rhombohedral AlLaO3 [R-3c], biaxially strained by +3% in the (11-20) plane
functional: LDA
low-frequency dielectric constant: 30.2
experiment: unstrained AlLaO3 (pseudocubic, R-3c): static permittivity = 24

ordered Sc0.5In0.5N [P4/mmm]
functional: PBE
remark: doubtful
low-frequency dielectric constant: 76.5

HfSe2 [P21/c], -1% biaxial strain in the (100) plane
functional: r2SCAN
remark: doubtful
low-frequency dielectric constant: 21.8
experiment: unstrained HfSe2 (P-3m1): static permittivity = 38.2 (in the basal plane, infrared reflectivity)

ordered Sn0.25Si0.75C [P-43m], uniaxially strained by -1.6% along [111]
functional: r2SCAN
low-frequency dielectric constant: 10.9

CsHClF [Ima2], -0.5% biaxial strain in the (010) plane
functional: PBEsol
low-frequency dielectric constant: 6.5

Cd2ZnS3 [Imm2], at 1.5 GPa
functional: PBE
remark: doubtful
low-frequency dielectric constant: 9.7

anatase-type ZrO2
functional: PBEsol
low-frequency dielectric constant: 15.5
experiment: ZrO2 (phase not stated): static permittivity = 25 (gate dielectric)

ordered Mg0.5Zn0.5O [C2/m]
functional: PBEsol
low-frequency dielectric constant: 16.1

aluminum chloride (AlCl3) [C2/m], uniaxially strained by +0.5% along [010]
functional: PBE+D3(BJ)
low-frequency dielectric constant: 5.7

BaCdAsF [P4/nmm], on the lattice of BaCdPF
functional: PBEsol
remark: doubtful
low-frequency dielectric constant: 17.2

B3 MgSe
functional: r2SCAN+D4
low-frequency dielectric constant: 6.6

cesium gold telluride (CsAuTe) [Pmma], biaxially strained by -3.6% in the (001) plane
functional: PBEsol
remark: doubtful
low-frequency dielectric constant: 10.5